Computed values

When FHfS2Tl [#11] is calculated with HSE12, the theoretical bandgap is 2.51 eV.
We ran r2SCAN+D3(BJ) on a 2D form of Cu2STe [#99] (4 layers thick) and found that its cleavage energy is 0.68 J/m^2.
When the Re_Fe defect in L12-ordered Fe3Pt (substituted fraction x = 1/24) is calculated with PBEsol (remark: doubtful), the lattice parameter along the a axis is 3.669 angstrom, the ⟨d⟩ from the doped site to its 12 NNs is 2.591 angstrom and the lattice volume change on a per-atom basis is -0.326 %.
We ran r2SCAN+D3(BJ)-ATM on the Va_S^0 defect in Cd4SSe3 [#12] (simulation box of 32 atoms) and found that its average DOS within approximately ±0.4 eV of the Fermi level is 0.110 states/eV per atom.
When SrMg3Cu [P21/m] is calculated with r2SCAN+rVV10, the cell volume per atom is 24.4 A^3/atom.
We ran r2SCAN on the Al_W^0 defect in Al5CuMoW [#123] (simulation box of 32 atoms) and found that its average DOS within approximately ±0.4 eV of the Fermi level is 0.272 states/eV per atom.
When CNSTl(010) surface [#57] (16.7 Å thick layer) is calculated with r2SCAN, the ionization potential is 5.87 eV.
We ran HSE12s on Cr2Rh3Zn(101) surface [#123] (8.5 Å thick layer) and found that its theoretical bandgap is 0.00 eV.
When B4Ni5Pd3 [#8] is calculated with BEEF-vdW (remark: doubtful: the cell and its end members may not have kept one structure), the ΔH_mix relative to Pd2B (Pnnm) and Ni2B (Pnnm) is 78.77 meV per atom.
We ran PBEsol on a (110) film of V5Cr3 (about 8 Å thick, with Mo for the outermost Cr) and found that its work function Φ is 4.90 eV.
When Mo3Nb4V2(10-10) surface [#164] (7.8 Å thick layer) is calculated with MS-B86bl, the work function Φ is 3.70 eV.
When Bi2S2Te [R-3m] is calculated with PBEsol+D3(BJ), the theoretical direct band gap is 1.238 eV.
We ran HSE06+D3(BJ) on RhSb3Se8 [#166] (remark: doubtful: it includes the strain energy of another functional's geometry) and found that its heat of formation is -0.28 eV atom⁻¹.
We ran PET-OMat-S (machine-learned potential) on FeNb2 [#140] and found that its incompressibility is 178 GPa.
When Sn2V [#180] is calculated with HSE06, the average DOS within approximately ±0.2 eV of the Fermi level is 0.251 states/eV per atom, the spin polarization near the Fermi level is -39.99 % and the largest local magnetic moment (spin contribution) is 1.415 μB.
When the (100) surface of Cd4HgS4Se [Imm2] (8.3 Å film) is calculated with HSE06, the mean distance to the closest neighbouring atom is 2.502 angstrom, the film thickness measured between the outermost atomic centers is 6.800 angstrom and the closest atom–atom distance is 2.468 angstrom.
We ran r2SCAN on Cl3HgTl(010) surface [#62] (6.4 Å thick layer) (remark: doubtful: it includes the strain energy of another functional's geometry) and found that its γ_surf is 0.14 J/m^2.
We ran optB88-vdW on the Va_Cd^0 defect in CCdFKO3 [#188] (simulation box of 42 atoms) (remark: doubtful) and found that its total spin moment per cell is 2.001 μB.
When a sheet of Re2SeTe3 [P-1] (1 layer) is calculated with HSE06+D3, the mean distance to the closest neighbouring atom is 2.555 angstrom, the thickness t measured between outermost atomic centres is 3.711 angstrom, the lattice parameter along the a axis is 6.877 angstrom and the unit-cell parameter b is 7.042 angstrom.
We ran r2SCAN on the (100) surface of MgCd4S5 [I-4m2] (6.2 Å film) and found that its EA is 3.80 eV.
When a (11-20) surface slab of AuPdSbSn (roughly 8 Å in thickness, outermost Sn sites occupied by In) is calculated with PBEsol, the average DOS within approximately ±0.2 eV of the Fermi level is 0.494 states/eV per atom.
When a neutral Li interstitial in FrAsTeO6 [P312] (27-atom cell, from the pure elements) is calculated with SCAN+rVV10 (remark: doubtful: it includes the strain energy of another functional's geometry), the E_f is 0.78 eV.
We ran r2SCAN on the Va_Ga^0 defect (next to 2 As and 2 P) in AsGa4P3 [#17] (vs. pure elements, 32 atoms/cell) and found that its E_f is 4.10 eV.
We ran HSE12 on a (001) surface slab of AlN2Sc (approx. thickness: 8 Å, orientation: {100} (parent cubic basis), substitution: In for outermost Sc) and found that its ionization potential is 3.61 eV.
We ran HSE06 on the (010) surface of MgHgSe2 [Cm] (8.6 Å film) and found that its mean distance to the closest neighbouring atom is 2.551 angstrom, its film thickness measured between the outermost atomic centers is 6.968 angstrom and its closest atom–atom distance is 2.510 angstrom.
When the S_O defect in AuK5O2Pt [#123] (S doping level: 12.5%) is calculated with r2SCAN, the lattice parameter along the a axis is 5.372 angstrom, the c-axis lattice parameter is 9.275 angstrom, the average nearest-neighbor distance at the doped site is 2.284 angstrom and the lattice volume change on a per-atom basis is 5.330 %.
We ran r2SCAN on LiTaNb2O8 [P-1] and found that its heat of formation is -2.92 eV atom⁻¹.
When AgAs2 [#14] is calculated with HISS+SOC, the electron effective mass m* is 0.22 m_0.
We ran HISS on Al2AsIn3P4(010) surface [#44] (4.1 Å thick layer) and found that its EA is 3.45 eV.
When Co2Ni3(101) surface [#139] (9.7 Å thick layer) is calculated with PBEsol, the average DOS within approximately ±0.2 eV of the Fermi level is 1.125 states/eV per atom, the spin polarization near the Fermi level is -73.40 % and the largest local magnetic moment (spin contribution) is 1.898 μB.
When CoPt3Sc2Si4 [#115] is calculated with optPBE-vdW, the average DOS within approximately ±0.4 eV of the Fermi level is 0.505 states/eV per atom.
When Ge5S2Se2Te(010) surface [#8] (5.9 Å thick layer) is calculated with HISS+SOC, the ionization potential is 5.05 eV.